First-principles data

Ta4Rh (I4/m)
functional: DFT-HSE06
N(E) within ~0.2 eV of EF: 0.522 states/eV per atom

HfTiSe4 (C2/m)
functional: optPBE-vdW
N(E) within ~0.2 eV of EF: 0.179 states/eV per atom

Hf2NbMoC4 (R3m), (11-20) surface, 6.4 Å film
functional: r²SCAN+D3(BJ)+SOC
N(E) within ~0.2 eV of EF: 0.409 states/eV per atom

CaPd2PAs (I4mm)
functional: WC
N(E) within ~0.2 eV of EF: 0.376 states/eV per atom

ScAlGe (Cmcm), (010) surface, 19.6 Å film
functional: DFT-PBEsol
N(E) within ~0.2 eV of EF: 0.345 states/eV per atom

NbAu2Ag, slab cut parallel to the (110) plane, thickness ~8 Å, Cu replacing the outermost Ag atoms
functional: SOGGA
remark: doubtful
N(E) within ~0.2 eV of EF: 0.827 states/eV per atom

ScZr2Zn3(110) surface (P4/mmm), slab thickness = 9.3 Å
functional: DFT-HSE06
N(E) within ~0.2 eV of EF: 0.661 states/eV per atom

CaIrSn, slab cut parallel to the (100) plane, around 11 Å in thickness, indices relative to the ordered structure's axes, outermost Ca exchanged for La
functional: rVV10
N(E) within ~0.2 eV of EF: 0.560 states/eV per atom